Calculated properties

r²SCAN gives a Ga atom (bonded to 4 O; 3.62 Å from the defect) at an O vacancy holding two H (charge +2; as one H on metal and a hydroxyl; the missing O was bonded to 3 Ga; nearest metals Ga at 1.6 Å, Ga at 2.0 Å, Ga at 2.3 Å, Zn at 3.1 Å and Ga at 3.2 Å) in amorphous Ga-Zn oxide (Ga:Zn = 2:1) (remark: such values missed their lab check; a learned potential made the glass) a ⁷¹Ga quadrupole coupling constant (C_Q) of -10.1 MHz and an electric field gradient asymmetry parameter of 0.81.
HSE06 on r2SCAN geometries predicts that a Ga atom (bonded to 4 O; 3.42 Å from the defect) at an O vacancy holding one H (charge +1; as H on metal; the missing O was bonded to 1 In and 3 Zn; nearest metals Zn at 1.9 Å, Zn at 1.9 Å, Zn at 2.3 Å, In at 2.4 Å and Ga at 3.6 Å) in InGaZnO4 (amorphous, quench rate = 270 K/ps) (remark: such values missed their lab check; a learned potential made the glass; the sign means little, as η is near 1) has a ⁷¹Ga quadrupole coupling constant (C_Q) of -12.5 MHz.
r²SCAN predicts that a Ga atom (bonded to 5 O; to 4 O without the defect; 3.70 Å from the defect) at an O vacancy holding one H (charge -1; as H on metal; the missing O was bonded to 3 Ga; nearest metals Ga at 1.3 Å, Ga at 1.8 Å, Ga at 2.5 Å, Ga at 3.0 Å and Ga at 3.1 Å) in amorphous Ga2O3 (remark: such values missed their lab check; a learned potential made the glass; metals trap two of the electrons, and in HSE06 such forms are almost never as stable as charge +1; the sign means little, as η is near 1) has a ⁷¹Ga quadrupole coupling constant (C_Q) of -11.5 MHz and an electric field gradient asymmetry parameter of 0.97.
r²SCAN predicts that a Ga atom (bonded to 4 O; 3.81 Å from the defect) at interstitial H (charge -1; as a hydroxyl; nearest metals Ga at 2.6 Å, Ga at 2.6 Å, In at 2.8 Å, Ga at 3.1 Å and Ga at 3.1 Å) in indium gallium oxide (amorphous, 1 In per 5 Ga) (remark: such values missed their lab check; a learned potential made the glass; metals trap two of the electrons, and in HSE06 such forms are almost never as stable as charge +1) has a ⁷¹Ga quadrupole coupling constant (C_Q) of -19.9 MHz and an electric field gradient asymmetry parameter of 0.53.
HSE06 on r2SCAN geometries predicts that a Ga atom (bonded to 5 O; 3.01 Å from the defect) at interstitial H (charge -1; as H on metal; nearest metals Zn at 1.8 Å, In at 1.9 Å, Zn at 2.9 Å, Ga at 3.0 Å and Zn at 3.2 Å) in amorphous mixed oxide of indium, gallium and zinc in the atomic proportions 1:1:2 (remark: such values missed their lab check; a learned potential made the glass; usually not the lowest form at this charge) has a ⁷¹Ga quadrupole coupling constant (C_Q) of 25.2 MHz.
r²SCAN predicts that a Ga atom (bonded to 4 O at 1.80 to 1.89 Å) in amorphous Ga-Zn oxide (Ga:Zn = 5:1) (defect-free, quenched sample 1) (remark: such values missed their lab check; a learned potential made the glass) has a ⁷¹Ga quadrupole coupling constant (C_Q) of 9.3 MHz and an electric field gradient asymmetry parameter of 0.25.
HSE06 on r2SCAN geometries gives a Ga atom (with a share of the trapped electrons; neighbours O at 1.90, 1.92 and 1.97 Å; nearest metal Ga at 2.80 Å; 1.55 Å from the defect) at an O vacancy (charge 0; the missing O was bonded to 2 In and 2 Ga; nearest metals Ga at 1.5 Å, Ga at 1.7 Å, In at 2.3 Å, In at 2.4 Å and Ga at 3.4 Å) in amorphous mixed oxide of indium, gallium and zinc in the atomic proportions 4:1:1 (remark: such values missed their lab check; a learned potential made the glass; the structure isn't a minimum in HSE06) a ⁷¹Ga quadrupole coupling constant (C_Q) of 16.2 MHz and an electric field gradient asymmetry parameter of 0.43.
r²SCAN gives a Ga atom (bonded to 4 O; 2.39 Å from the defect) at interstitial H (charge -1; as a hydroxyl; nearest metals Zn at 2.3 Å, Ga at 2.4 Å, Ga at 2.4 Å, In at 2.8 Å and In at 2.9 Å) in amorphous mixed oxide of indium, gallium and zinc in the atomic proportions 2:2:1 (remark: such values missed their lab check; a learned potential made the glass; it may ionize in a larger cell; metals trap two of the electrons, and in HSE06 such forms are almost never as stable as charge +1) a ⁷¹Ga quadrupole coupling constant (C_Q) of -16.6 MHz and an electric field gradient asymmetry parameter of 0.54.
HSE06 on r2SCAN geometries predicts that a Ga atom (bonded to 4 O; to 5 O without the defect; 2.27 Å from the defect) at an O vacancy (charge +2; the missing O was bonded to 2 Ga and 1 Zn; nearest metals Zn at 2.2 Å, Ga at 2.3 Å, Ga at 2.3 Å, Ga at 3.0 Å and Ga at 3.2 Å) in amorphous mixed oxide of indium, gallium and zinc in the atomic proportions 1:2:1 (remark: such values missed their lab check; a learned potential made the glass) has a ⁷¹Ga quadrupole coupling constant (C_Q) of 22.1 MHz.
HSE06 on r2SCAN geometries predicts that a Ga atom (bonded to 4 O; 2.87 Å from the defect) at interstitial H (charge -1; as H on metal; nearest metals Ga at 1.6 Å, Ga at 2.5 Å, In at 2.7 Å, Ga at 2.9 Å and Ga at 3.4 Å) in amorphous mixed oxide of indium, gallium and zinc in the atomic proportions 1:4:1 (remark: such values missed their lab check; a learned potential made the glass; usually not the lowest form at this charge) has a ⁷¹Ga quadrupole coupling constant (C_Q) of -15.5 MHz.
r²SCAN predicts that a Ga atom (bonded to 4 O; 3.28 Å from the defect) at interstitial H (charge -1; as a hydroxyl; nearest metals Ga at 2.3 Å, Ga at 2.6 Å, Ga at 2.7 Å, In at 2.8 Å and Ga at 3.1 Å) in indium gallium oxide (amorphous, 1 In per 2 Ga) (remark: such values missed their lab check; a learned potential made the glass; metals trap two of the electrons, and in HSE06 such forms are almost never as stable as charge +1; includes a lasting rearrangement of the glass) has a ⁷¹Ga quadrupole coupling constant (C_Q) of 18.9 MHz and an electric field gradient asymmetry parameter of 0.28.
r²SCAN predicts that a Ga atom (bonded to 4 O; 3.42 Å from the defect) at an O vacancy (charge +2; the missing O was bonded to 1 In, 1 Ga and 2 Zn; nearest metals Zn at 1.7 Å, Zn at 2.1 Å, Ga at 2.3 Å, In at 2.7 Å and Zn at 3.1 Å) in amorphous In-Ga-Zn oxide (In:Ga:Zn = 1:1:4) (remark: such values missed their lab check; a learned potential made the glass; the sign means little, as η is near 1) has a ⁷¹Ga quadrupole coupling constant (C_Q) of -18.2 MHz and an electric field gradient asymmetry parameter of 1.
HSE06 on r2SCAN geometries predicts that a Ga atom (bonded to 4 O; 3.98 Å from the defect) at interstitial H (charge -1; as H on metal; nearest metals Ga at 1.5 Å, Zn at 2.5 Å, In at 2.5 Å, Ga at 3.0 Å and Zn at 3.4 Å) in amorphous mixed oxide of indium, gallium and zinc in the atomic proportions 1:3:2 (remark: such values missed their lab check; a learned potential made the glass; usually not the lowest form at this charge) has a ⁷¹Ga quadrupole coupling constant (C_Q) of -16.1 MHz.
r²SCAN gives a Ga atom (bonded to 5 O at 1.88 to 2.11 Å) in amorphous mixed oxide of indium, gallium and zinc in the atomic proportions 2:3:1 (pristine structure from quench run 1) (remark: such values missed their lab check; a learned potential made the glass) a ⁷¹Ga quadrupole coupling constant (C_Q) of -9.3 MHz and an electric field gradient asymmetry parameter of 0.83.
HSE06 on r2SCAN geometries predicts that a Ga atom (bonded to 5 O at 1.84 to 2.10 Å) in indium gallium oxide (amorphous, 1 In per 1 Ga) (pristine structure from quench run 2) (remark: such values missed their lab check; a learned potential made the glass; the sign means little, as η is near 1) has a ⁷¹Ga quadrupole coupling constant (C_Q) of -16.6 MHz.
r²SCAN predicts that a Ga atom (bonded to 5 O at 1.84 to 2.24 Å) in amorphous mixed oxide of indium, gallium and zinc in the atomic proportions 3:1:2 (pristine structure from quench run 4) (remark: such values missed their lab check; a learned potential made the glass) has a ⁷¹Ga quadrupole coupling constant (C_Q) of 23.2 MHz and an electric field gradient asymmetry parameter of 0.15.